DFT results

Q: What does BEEF-vdW give for ZrRuNiMg [F-43m, cubic]?
A: The atomic volume is 16 Å³ per atom.

Task: estimate the r²SCAN result for Na₂H₂S [C2/c, monoclinic].
Answer: ΔH_f -0.7 eV atom⁻¹

Q: What does r2SCAN+SOC give for Ni2AuCd [P4/mmm] (-1% uniaxial strain along [100])?
A: The near-Fermi-level density of states (DOS, window half-width ≈ 0.2 eV) is 0.990 states/eV per atom, the mean carrier speed at the Fermi energy is 2.761 10⁵ m/s, the elastic strain energy is 0.464 meV per atom and the axial stress under uniaxial loading (tensile positive) is -0.759 GPa.

Q: What does GGA-PBEsol give for W₅Mo₄ [I4/mmm, tetragonal] (at p = 2.5 GPa) (remark: without LO-TO splitting)?
A: The highest Γ-point phonon frequency is 255 cm-1.

Task: estimate the sX-LDA result for GaBi [P4/nmm, tetragonal] (using the InBi cell parameters).
Answer: calculated band gap E_g 0.0 eV

Q: What does DD-r2SCANH give for Sc2In2AlN5 [R3m] (at 2 GPa)?
A: The calculated E_g (direct) is 3.683 eV.

Q: What does HSE give for GeSi2 [P3m1] (+2.4% uniaxial strain along [0001], other dimensions held)?
A: The calculated band gap E_g is 1.1 eV.

Q: What does GGA-PBEsol give for SrZnInCdGa [C2, monoclinic]?
A: The atomic volume is 23 Å³ per atom.

Q: What does HSE give for In₂AlN₃ [P-3m1, trigonal] (+2.4% biaxial strain in (0001), no Poisson relaxation)?
A: The calculated E_g (direct) is 1.952 eV.

Task: estimate the HSE result for Ba₂MgS₃ [P-3m1, trigonal] (using the Sr₂MgS₃ cell parameters).
Answer: calculated E_g (direct) 3.030 eV

Q: What does GGA-PBEsol give for Au2InScSe3S [P1] (remark: doubtful)?
A: The conduction-band effective mass is 0.48 m_e.

Q: What does PET-MAD-S 1.6 (machine-learned potential) give for LiZr₃ [Cmcm, orthorhombic]?
A: The polycrystalline shear modulus in the Voigt-Reuss-Hill approximation is 25.07 GPa, the Hill-averaged Young's modulus is 65.98 GPa, the Hill-averaged Poisson ratio is 0.316, the aggregate compressional wave velocity V_P is 4.204 km/s, the polycrystalline transverse sound velocity is 2.180 km/s and the θ_D from elastic constants is 258.9 K.

Q: What does HSE give for Li₃AuCl₄ [R3m, rhombohedral]?
A: The ρ_calc is 3.402 g/cm^3, the mean NN distance is 2.364 Å, the a-axis length is 3.917 Å, the lattice parameter c is 39.62 Å and the average nearest-neighbor distance at the 4-coordinate Au site is 2.596 Å.

Task: estimate the LDA result for Cs2KAl3Bi3H3 [R3].
Answer: ΔH_f -0.4 eV atom⁻¹

Task: estimate the HSE result for BaAuSi₂Ge [I4mm, tetragonal].
Answer: elastic stiffness coefficient c33 121.1 GPa, elastic stiffness coefficient c44 58.47 GPa, Hill-averaged Poisson ratio 0.214, aggregate compressional wave velocity V_P 4.427 km/s, polycrystalline transverse sound velocity 2.669 km/s and θ_D from elastic constants 317.1 K

Q: What does PET-OMAD-S (machine-learned potential) give for Y2ScRh3Ni3In3 [Imm2] (+1% biaxial strain in the (010) plane)?
A: The atomic volume is 17 Å³ per atom.

Task: estimate the MS-PBEl result for BaSe [P6₃/mmc, hexagonal].
Answer: ΔH_f -2.1 eV atom⁻¹
Measurements on BaSe (Fm-3m) find a formation enthalpy of -89 kcal/mol (298.15 K).

Q: What does r²SCAN give for Ta₆O [C2/m, monoclinic]?
A: The atomic volume is 16 Å³ per atom.

Q: What does r2SCAN+D3(BJ) give for ordered In₀.₅Ga₀.₅S₀.₇₅Se₀.₂₅ [Cm, monoclinic] ((100) biaxial strain, ε = +1%)?
A: The a-axis length is 16.18 Å, the lattice constant b is 3.796 Å, the lattice parameter c is 6.594 Å, the ρ_calc is 4.505 g/cm^3, the mean NN distance is 2.395 Å and the shortest Ga nearest-neighbour distance is 2.313 Å.

Task: estimate the N12 result for Ba4SbCl5 [Immm].
Answer: mean clamped-ion dielectric constant 3.973 and mean long-wavelength refractive index 1.993

Q: What does GGA-PBEsol give for CsNa2BN2 [I4/mmm]?
A: The mean long-wavelength refractive index is 1.940 and the signed birefringence (n_ε − n_ω) is 0.078.

Q: What does GGA-PBEsol give for ordered Mg₀.₂₅Hg₀.₅Zn₀.₂₅Te [R3m, rhombohedral]?
A: The elastic stiffness coefficient c44 is 12.06 GPa, the Hill-averaged Poisson ratio is 0.344, the aggregate compressional wave velocity V_P is 3.083 km/s, the polycrystalline transverse sound velocity is 1.502 km/s and the θ_D from elastic constants is 157.4 K.

Q: What does r2SCAN+rVV10 give for ordered In₀.₄Sc₀.₆N [C2/m, monoclinic]?
A: The calculated band gap E_g is 1.6 eV.

Q: What does PBEsol+D3(BJ) give for NaCl-type CdS (uniaxially strained by +1% along [111])?
A: The elastic strain energy is 0.498 meV per atom and the axial stress under uniaxial loading (tensile positive) is 0.927 GPa.

Task: estimate the GGA-PBEsol result for Sc₃Ag₂Zn [P4/mmm, tetragonal] (remark: without LO-TO splitting).
Answer: highest Γ-point phonon frequency 211 cm-1

Task: estimate the r²SCAN result for Ta₂Ni [Fmmm, orthorhombic].
Answer: lowest zone-centre optic mode frequency (negative when imaginary) 88.13 cm-1

Q: What does r2SCAN+rVV10 give for ScZrRu2 [P4/mmm]?
A: The atomic volume is 17 Å³ per atom.

Q: What does rVV10 give for SnZr2Se3S3 [P1]?
A: The bulk modulus K is 33 GPa.

Q: What does GGA-PBEsol give for AlB₂P₂As [I-4m2, tetragonal] ((001) biaxial strain, ε = +1%)?
A: The elastic strain energy is 2.165 meV per atom and the ⟨σ_∥⟩ (tension positive) is 2.321 GPa.

Task: estimate the HSE result for NbPd₂Pt [P4/mmm, tetragonal].
Answer: calculated band gap E_g 0.0 eV

Task: estimate the HSE result for ordered Sn₀.₂₅Ge₀.₅Si₀.₂₅O₂ [Immm, orthorhombic].
Answer: calculated band gap E_g 4.2 eV

Q: What does GGA-PBEsol give for SrAgSi3 [I4mm]?
A: The near-Fermi-level density of states (DOS, window half-width ≈ 0.2 eV) is 0.238 states/eV per atom.